At the rev-vdW-DF2//r²SCAN+rVV10 level, the reaction C7H18NO3Si* + H* → C7H19NO3Si at a full inhibitor layer of (3-aminopropyl)triethoxysilane (bound by APTES + H* → SiC7H18NO2* + C2H6O; 1.7 per nm²) on amorphous HfO2 with 6.7 OH per nm² (1.19 nm² cell) (remark: r2SCAN+rVV10 missed its lab check on layers' densities and losses; one patch of a glass that a learned potential made; the reference surface relaxed to a lower form) shows an activation barrier of 1.19 eV, a reaction energy before product desorption of 1.05 eV, a reaction energy to the separated products of 3.56 eV and a gaseous product desorption energy of 2.51 eV. At the transition-state theory on rev-vdW-DF2//r²SCAN+rVV10 level, bis(cyclopentadienyl)cobalt adsorbed on a full inhibitor layer of butanethiol (bound by BuSH → C4H9S* + ½ H2; 5.7 per nm²), less one molecule per cell, on clean Ru(0001) (A = 1.57 nm², P = 10 Pa) (remark: not checked against measurements; with estimated vibrations) shows a log10(equilibrium coverage) of the molecularly adsorbed species at 250 °C, as a fraction of sites and with reactions neglected of -8.9. At the transition-state theory on r²SCAN+rVV10 level, the reaction CoCp(CO)2 → Co(CO)2* + C5H5* (CoCp(CO)2 = dicarbonyl(cyclopentadienyl)cobalt) at a full inhibitor layer of aniline (bound by aniline → C6H6N* + ½ H2; 5.4 per nm²), less one molecule per cell, on clean Cu(111) (A = 1.48 nm², P = 10 Pa) (remark: not checked against measurements; a product has no bond to the surface, and might desorb; from a constrained structure, not a true saddle; the inhibitors move aside, over an unknown barrier; the product can fall back, so it assumes a further step that takes 1 s; with estimated vibrations) shows a log10 of the net turnover frequency in s⁻¹ at 150 °C, neglecting competing reactions of -33.3, a log10 of the net turnover frequency in s⁻¹ at 250 °C, neglecting competing reactions of -29.4 and a log10 of the net turnover frequency in s⁻¹ at 350 °C, neglecting competing reactions of -26.8. At the rev-vdW-DF2//r²SCAN+rVV10 level, (tert-butylimido)tris(dimethylamido)tantalum adsorbed on a full inhibitor layer of (dimethylamino)trimethylsilane (bound by SiMe3(NMe2) + H* → SiC3H9* + C2H7N; 2.8 per nm²) on amorphous SiO2 surface with an OH density of 4.1 nm⁻² (1.45 nm² periodic slab model) (remark: not checked against measurements; one patch of a glass that a learned potential made; the slab has a lower form) shows an adsorption energy of the intact molecule, negative when bound of -0.59 eV. According to optB88-vdW//r²SCAN+rVV10, the reaction [C7H5O2]* + MoCl5 → Cl* + [C7H5O2]MoCl4* at a full inhibitor layer of benzoic acid (bound by PhCOOH → C7H5O2* + ½ H2; 5.6 per nm²) on TiN(100) (clean surface) (1.78 nm² periodic slab model) (remark: not checked against measurements; from a constrained structure, not a true saddle; its electronic state is in doubt; the adsorbed precursor is ionized, so this holds only at about one per cell) has a transition-state energy relative to the adsorbed state of 9.83 eV. According to rev-vdW-DF2//r²SCAN+rVV10, the reaction C3H9Si* → CH3* + C2H6Si* at a full inhibitor layer of (dimethylamino)trimethylsilane (bound by SiMe3(NMe2) → SiC3H9* + C2H6N*; 1.2 per nm²) on W(110), with half a layer of O in threefold hollows (2×1) (1.70 nm² cell) (remark: r2SCAN+rVV10 missed its lab check on layers' densities and losses; the products may lie far above their lowest places) has a reaction energy before product desorption of 0.61 eV. At the transition-state theory on rev-vdW-DF2//r²SCAN+rVV10 level, the reaction Ru(EtCp)* + H2 → RuH(EtCp)* + H* (with that H on an atom that held the fragment) on product state of O-H* + Ru(EtCp)(NC4H4) → O-Ru(EtCp)* + pyrrole on a-Al2O3 at 7.2 OH nm⁻² (A = 1.11 nm², P = 10 Pa) (remark: not checked against measurements; one patch of a glass that a learned potential made; the precursor's own reaction is doubtful; the product can fall back, so it assumes a further step that takes 1 s; the reference surface relaxed to a lower form; the slab has a lower form) shows a log10 of the net turnover frequency in s⁻¹ at 150 °C, neglecting competing reactions of -20.3, a log10 of the net turnover frequency in s⁻¹ at 250 °C, neglecting competing reactions of -18.5, a log10 of the net turnover frequency in s⁻¹ at 350 °C, neglecting competing reactions of -17.2 and a log10 of the net turnover frequency in s⁻¹ at 450 °C, neglecting competing reactions of -16.3. At the transition-state theory on rev-vdW-DF2//r²SCAN+rVV10 level, the reaction MoOCl3* + H2 → MoHCl3(OH)* on hydroxylated monoclinic ZrO2(-111), with 4.5 bridging OH per nm², carrying the product of O-H* + MoOCl4 → O-MoOCl3* + HCl (1.33 nm² cell, gas at 10 Pa) (remark: not checked against measurements; the product can fall back, so it assumes a further step that takes 1 s; with estimated vibrations) shows a log10 of the net turnover frequency in s⁻¹ at 150 °C, neglecting competing reactions of -21.4, a log10 of the net turnover frequency in s⁻¹ at 250 °C, neglecting competing reactions of -19.5, a log10 of the net turnover frequency in s⁻¹ at 350 °C, neglecting competing reactions of -18.2 and a log10 of the net turnover frequency in s⁻¹ at 450 °C, neglecting competing reactions of -17.3. At the r²SCAN+rVV10 level, Mo(CO)6 adsorbed on a full inhibitor layer of octylphosphonic acid (bound by OctPO3H2 → PC8H18O3* + ½ H2; 5.9 per nm²), less one molecule per cell, on clean Mo(110) (1.54 nm² periodic slab model) (remark: not checked against measurements; the reference layer relaxed to a lower form) shows an adsorption energy of the intact molecule, negative when bound of -0.59 eV.